Computed values

## CoFe (space group No. 166)
MEAM (force field) results
energy relative to the P21/m structure: -18.72 meV/atom